Si3H8(ads) → SiH3SiH2SiH2(ads) + H(ads) on CoSi2(111) (Si termination, Si precoverage 16.1 nm⁻²) (cell cross-section 1.12 nm^2) was studied in rev-vdW-DF2, where its Si-H distance in the transition state (breaking bond) equals 1.70 Å, its magnitude of the transition state's imaginary frequency (rigid slab) equals 412 cm-1, its net Bader charge on the adsorbate in the transition state equals -0.14 e and its zero-point correction to the forward barrier equals -0.10 eV. Within rev-vdW-DF2, the reaction SiHI3* → SiI3* + H* on Si-terminated NiSi2(111) is found to have a Si-H distance in the transition state (breaking bond) of 1.80 Å, a magnitude of the transition state's imaginary frequency (rigid slab) of 77 cm-1, a net Bader charge on the adsorbate in the transition state of -0.43 e and a zero-point correction to the forward barrier of -0.11 eV. Within rev-vdW-DF2, the dissociation of adsorbed SiH2CH3 into adsorbed SiHCH3 and H on Mo(110) is found to have a Si-H distance in the transition state (breaking bond) of 1.91 Å, a magnitude of the transition state's imaginary frequency (rigid slab) of 242 cm-1, a net Bader charge on the adsorbate in the transition state of -0.56 e and a zero-point correction to the forward barrier of -0.05 eV. Within rev-vdW-DF2, the reaction SiHN(C(CH3)(NCH3))(CH3)* → SiN(C(CH3)(NCH3))(CH3)* + H* on Ir(111) is found to have a Si-H distance in the transition state (breaking bond) of 1.58 Å, a magnitude of the transition state's imaginary frequency (rigid slab) of 678 cm-1, a net Bader charge on the adsorbate in the transition state of 0.40 e and a zero-point correction to the forward barrier of -0.11 eV. Within rev-vdW-DF2, the reaction Si2H6* + F* → SiH3SiH2* + HF* on Si-terminated TaSi2(10-12) (remark: a lower path, on which other bonds change too, may exist; a much lower path may exist) is found to have a Si-H distance in the transition state (breaking bond) of 1.82 Å, a H-F distance in the transition state (forming bond) of 1.27 Å, a magnitude of the transition state's imaginary frequency (rigid slab) of 935 cm-1, a net Bader charge on the adsorbate in the transition state of -0.44 e and a zero-point correction to the forward barrier of -0.08 eV. SiH2CH3* → SiHCH3* + H* on the Si-terminated NbSi2(10-12) surface was studied in rev-vdW-DF2 (remark: further bonds break past the saddle), where its Si-H distance in the transition state (breaking bond) equals 2.02 Å, its magnitude of the transition state's imaginary frequency (rigid slab) equals 406 cm-1, its net Bader charge on the adsorbate in the transition state equals -0.52 e and its zero-point correction to the forward barrier equals -0.06 eV. Within rev-vdW-DF2, the reaction SiH2* → SiH* + H* on Si/Ti-terminated C54-TiSi2(131) (axes a < b < c) is found to have a Si-H distance in the transition state (breaking bond) of 2.15 Å, a magnitude of the transition state's imaginary frequency (rigid slab) of 604 cm-1, a net Bader charge on the adsorbate in the transition state of -0.61 e and a zero-point correction to the forward barrier of -0.08 eV. the reaction cyclo[CH(SiH2)CHCHCHCH]* → cyclo[CH(SiH)CHCHCHCH]* + H* on Si-terminated TiSi(210) (axes b < c < a) was studied in rev-vdW-DF2, where its Si-H distance in the transition state (breaking bond) equals 2.12 Å, its magnitude of the transition state's imaginary frequency (rigid slab) equals 791 cm-1, its net Bader charge on the adsorbate in the transition state equals -0.68 e and its zero-point correction to the forward barrier equals -0.11 eV. the elementary step SiH4* → SiH3* + H* on the Si termination of tetragonal MoSi2(112) at 7.3 nm⁻² O precoverage (cell cross-section 1.24 nm^2) was studied in rev-vdW-DF2 (remark: the layer has a lower arrangement that the search missed; the surface itself rearranges; counts from the reactant's rearranged layer; may include a further rebuilding of the surface), where its Si-H distance in the transition state (breaking bond) equals 1.67 Å, its magnitude of the transition state's imaginary frequency (rigid slab) equals 236 cm-1, its net Bader charge on the adsorbate in the transition state equals -0.20 e and its zero-point correction to the forward barrier equals -0.05 eV. Within rev-vdW-DF2, the H dissociation step SiH2N(C(CH3)(NCH(CH3)2))(CH(CH3)2)(ad) → SiHN(C(CH3)(NCH(CH3)2))(CH(CH3)2)(ad) + H(ad) on the Ni/Si-terminated NiSi(111) slab (remark: the surface itself rearranges) is found to have a Si-H distance in the transition state (breaking bond) of 2.21 Å, a magnitude of the transition state's imaginary frequency (rigid slab) of 331 cm-1, a net Bader charge on the adsorbate in the transition state of -0.19 e and a zero-point correction to the forward barrier of -0.06 eV. Within rev-vdW-DF2, SiH2F* → SiHF* + H* on the Si-terminated Mo5Si3(110) surface (remark: the barrier may be too low, as DFT didn't follow the whole path) is found to have a Si-H distance in the transition state (breaking bond) of 1.82 Å, a magnitude of the transition state's imaginary frequency (rigid slab) of 71 cm-1, a net Bader charge on the adsorbate in the transition state of -0.20 e and a zero-point correction to the forward barrier of -0.06 eV. the dissociation of adsorbed SiH2CH3 into adsorbed SiHCH3 and H on Ru(0001) was studied in rev-vdW-DF2, where its Si-H distance in the transition state (breaking bond) equals 2.25 Å, its magnitude of the transition state's imaginary frequency (rigid slab) equals 314 cm-1, its net Bader charge on the adsorbate in the transition state equals 0.30 e and its zero-point correction to the forward barrier equals -0.02 eV. the reaction SiH2Cl* → SiHCl* + H* on Si-terminated ZrSi2(021) (axes c < a < b) was studied in rev-vdW-DF2, where its Si-H distance in the transition state (breaking bond) equals 2.10 Å, its magnitude of the transition state's imaginary frequency (rigid slab) equals 549 cm-1, its net Bader charge on the adsorbate in the transition state equals -0.66 e and its zero-point correction to the forward barrier equals -0.10 eV. scission of SiH2* into SiH* and H* on Si-terminated MnP-type RhSi(011) (cell axes ordered b < a < c) was studied in rev-vdW-DF2 (remark: the saddle has no imaginary mode on a rigid slab), where its Si-H distance in the transition state (breaking bond) equals 1.71 Å, its net Bader charge on the adsorbate in the transition state equals 0.26 e and its zero-point correction to the forward barrier equals -0.06 eV. the dissociation of adsorbed SiH3OH into adsorbed SiH2OH and H on W(110) was studied in rev-vdW-DF2 (remark: it probably has a faster way to split), where its Si-H distance in the transition state (breaking bond) equals 1.95 Å, its magnitude of the transition state's imaginary frequency (rigid slab) equals 383 cm-1, its net Bader charge on the adsorbate in the transition state equals -0.69 e and its zero-point correction to the forward barrier equals -0.04 eV. Within rev-vdW-DF2, the reaction of adsorbed Si3H8 with adsorbed Cl to form adsorbed SiH3SiH2SiH2 and adsorbed HCl on the (110) surface of CsCl-structured RuSi terminated by both Ru and Si is found to have a Si-H distance in the transition state (breaking bond) of 2.13 Å, a H-Cl distance in the transition state (forming bond) of 1.44 Å, a magnitude of the transition state's imaginary frequency (rigid slab) of 166 cm-1, a net Bader charge on the adsorbate in the transition state of 0.34 e and a zero-point correction to the forward barrier of -0.10 eV. Within rev-vdW-DF2, the elementary step *Si2H6 + *Cl → *SiH3SiH2 + *HCl on the Si-terminated (011) surface of IrSi (b < a < c setting) is found to have a Si-H distance in the transition state (breaking bond) of 1.95 Å, a H-Cl distance in the transition state (forming bond) of 1.59 Å, a magnitude of the transition state's imaginary frequency (rigid slab) of 864 cm-1, a net Bader charge on the adsorbate in the transition state of -0.35 e and a zero-point correction to the forward barrier of -0.10 eV. Within rev-vdW-DF2, the SiH2I* → SiHI* + H* step on the Si-terminated PtSi(011) slab (axes b < a < c) is found to have a Si-H distance in the transition state (breaking bond) of 1.91 Å, a magnitude of the transition state's imaginary frequency (rigid slab) of 43 cm-1, a net Bader charge on the adsorbate in the transition state of -0.12 e and a zero-point correction to the forward barrier of -0.06 eV. Within rev-vdW-DF2, the surface reaction SiH3_ads → SiH2_ads + H_ads on Ti5Si3(0001), Si/Ti termination (remark: the program warned about an electronic state) is found to have a Si-H distance in the transition state (breaking bond) of 2.02 Å, a magnitude of the transition state's imaginary frequency (rigid slab) of 585 cm-1, a net Bader charge on the adsorbate in the transition state of -1.12 e and a zero-point correction to the forward barrier of -0.06 eV. the reaction Si2H6* + Cl* → SiH3SiH2* + HCl* on Ni-terminated δ-Ni2Si(100) (axes b < a < c) was studied in rev-vdW-DF2, where its Si-H distance in the transition state (breaking bond) equals 2.48 Å, its H-Cl distance in the transition state (forming bond) equals 1.52 Å, its magnitude of the transition state's imaginary frequency (rigid slab) equals 539 cm-1, its net Bader charge on the adsorbate in the transition state equals -0.07 e and its zero-point correction to the forward barrier equals -0.09 eV. Within rev-vdW-DF2, SiHF3_ads → SiF3_ads + H_ads on silicon-terminated tetragonal WSi2(112) is found to have a Si-H distance in the transition state (breaking bond) of 1.61 Å, a magnitude of the transition state's imaginary frequency (rigid slab) of 168 cm-1, a net Bader charge on the adsorbate in the transition state of -0.28 e and a zero-point correction to the forward barrier of -0.08 eV. Within rev-vdW-DF2, the reaction SiH2* → SiH* + H* on Sc/Si-terminated ScSi(010) (axes c < a < b) (remark: the program warned about an electronic state; the barrier may be too low, as DFT didn't follow the whole path) is found to have a Si-H distance in the transition state (breaking bond) of 2.05 Å, a magnitude of the transition state's imaginary frequency (rigid slab) of 182 cm-1, a net Bader charge on the adsorbate in the transition state of -1.37 e and a zero-point correction to the forward barrier of -0.04 eV. Within rev-vdW-DF2, SiH2I2* → SiHI2* + H* on the Si-terminated Mo3Si(110) surface (remark: it probably has a faster way to split) is found to have a Si-H distance in the transition state (breaking bond) of 2.18 Å, a magnitude of the transition state's imaginary frequency (rigid slab) of 521 cm-1, a net Bader charge on the adsorbate in the transition state of -0.56 e and a zero-point correction to the forward barrier of -0.06 eV. Within rev-vdW-DF2, the reaction SiHOC(CH3)(CHC(CH3)(O))* → SiOC(CH3)(CHC(CH3)(O))* + H* on Ni(111) is found to have a Si-H distance in the transition state (breaking bond) of 2.19 Å, a magnitude of the transition state's imaginary frequency (rigid slab) of 552 cm-1, a net Bader charge on the adsorbate in the transition state of -0.02 e and a zero-point correction to the forward barrier of -0.06 eV.